First-principles data

HSE gives Mg2Cd3Se5 in I-4m2 a magnetic moment of 0.0 μ_B/atom.
optB86b-vdW gives Cu1 Sr1 in No. 194 a magnetic moment of 0.0 μ_B/atom.
r²SCAN predicts that As1 Hg1 In1 Se1 in No. 160 has a magnetic moment of 0.0 μ_B/atom.
r2SCAN+U predicts that Cr8 F48 Hf7 V1 in No. 139 (remark: the magnetic order is undecided) has a magnetic moment of 0.0 μ_B/atom.
r²SCAN gives MgCoAl4 in Pmma a magnetic moment of 0.0 μ_B/atom.
r²SCAN gives Hf1 Mo1 N2 in No. 59 a magnetic moment of 0.0 μ_B/atom.
r2SCAN+D4 gives Nb1 Ta2 Te6 in No. 8 a magnetic moment of 0.0 μ_B/atom.
HSE predicts that Ca2MgWO6 in P21/c has a magnetic moment of 0.0 μ_B/atom.
r2SCAN+U+rVV10 predicts that Mn3 O6 W1 in No. 148 (remark: the magnetic order is undecided) has a magnetic moment of 0.0 μ_B/atom.
r2SCANh gives In7GaSi8O28 in C2 a magnetic moment of 0.0 μ_B/atom.
r2SCAN+rVV10 predicts that Ag1 Ga1 S3 Zn1 in No. 8 has a magnetic moment of 0.0 μ_B/atom.
r²SCAN gives Sc5 Si4 in No. 64 a magnetic moment of 0.0 μ_B/atom.
r2SCAN+rVV10 gives Au1 La1 S3 Sr1 in No. 63 a magnetic moment of 0.0 μ_B/atom.
r²SCAN gives In1 K1 Se2 in No. 122 a magnetic moment of 0.0 μ_B/atom.
r²SCAN gives Pt5S4 in P21/c a magnetic moment of 0.0 μ_B/atom.
r²SCAN predicts that Ag2 Se1 Si1 Te2 in No. 36 has a magnetic moment of 0.0 μ_B/atom.
r²SCAN gives Ag1 Co8 Ni23 in No. 123 a magnetic moment of 1.0 μ_B/atom.
HSE gives Cu2ZnSiTe2Se2 in C2 a magnetic moment of 0.0 μ_B/atom.
r2SCAN+rVV10 gives I2 O1 Rb4 in No. 139 a magnetic moment of 0.0 μ_B/atom.
r²SCAN gives Cs2KAuGe4 in Pmmn a magnetic moment of 0.0 μ_B/atom.
r2SCANh gives Mg8Ga16Si8SbAs31 in Cm a magnetic moment of 0.0 μ_B/atom.
r²SCAN predicts that Mg1 Te4 Zn3 in No. 121 has a magnetic moment of 0.0 μ_B/atom.
r²SCAN predicts that Np1 O4 Ta1 in No. 13 has a magnetic moment of 0.0 μ_B/atom.
r²SCAN gives Er1 Hf3 N4 in No. 221 (remark: 4f moments left out) a magnetic moment of 0.0 μ_B/atom.
r2SCAN+rVV10 gives CsAsBr4 in P21/c a magnetic moment of 0.0 μ_B/atom.
r²SCAN predicts that Hf5 N4 Y1 in No. 12 has a magnetic moment of 0.0 μ_B/atom.
r²SCAN gives Ga1 Pt8 in No. 139 a magnetic moment of 0.0 μ_B/atom.
r²SCAN predicts that C2 Hf3 Zr1 in No. 166 has a magnetic moment of 0.0 μ_B/atom.
r²SCAN gives PdCuH in P4/nmm a magnetic moment of 0.0 μ_B/atom.
r²SCAN predicts that Fe1 Sb1 V1 in No. 216 has a magnetic moment of 0.0 μ_B/atom.
r²SCAN predicts that tricadmium tellurate in No. 14 has a magnetic moment of 0.0 μ_B/atom.
r²SCAN predicts that Ir7 Ni3 in No. 12 has a magnetic moment of 0.5 μ_B/atom.